Calculated properties

| crystal | case | method | remark | change in transition-state energy from the clean surface, with both energies relative to the gas [eV] |
|---|---|---|---|---|
| H loss from adsorbed (CH3)2NNH2 to give CH3N(CH2)NH2* and H* on Mo(110) after preadsorption of 2.3 C5H5 per nm² | A = 1.75 nm² | r2SCAN+rVV10//rev-vdW-DF2 | the same calculation in rev-vdW-DF2 missed its lab check on clean surfaces' barriers; the clean surface's cell may differ in width | 0.57 |
| the reaction Ru(hfac)2(CO)2* → Ru(hfac)2(CO)* + CO* on Ru(0001) precovered with 5.0 O per nm² | 1.59 nm² cell, hfac: hexafluoroacetylacetonate | RPBE//rev-vdW-DF2 | - | 1.24 |